Computed values

| crystal | space group | system | theory | remark | result |
|---|---|---|---|---|---|
| C3Hf4N3Zr2 | Pmm2 | V_{Hf}[0] (site 3 of 4), calculated in a cell of 24 atoms | r2SCAN | - | average nearest-neighbor outward relaxation at the defect site 0.116 Å; maximum change in position of a host atom 0.145 Å |
| GeHf2Si7Ti2 | C2 | V_{Si}[0] (next to 1 Ge, 3 Hf, 4 Si and 2 Ti), vs. pure elements, 24 atoms/cell | LDA | doubtful: it includes the strain energy of another functional's geometry | formation energy E_f 2.83 eV |